Calculated properties

When Si substituting for Ga (next to 4 Bi) in InGa2SbBi2 [P3m1] (1 in 8) is calculated with PET-OMAD-S (machine-learned potential), the substitution energy E_sub is 0.74 eV.

We ran DFT-PBEsol on the (110) facet of Al2NiCo [P4/mmm] (4.0 Å film) and found that its density of states within about 0.2 eV of the Fermi energy is 0.820 states/eV per atom.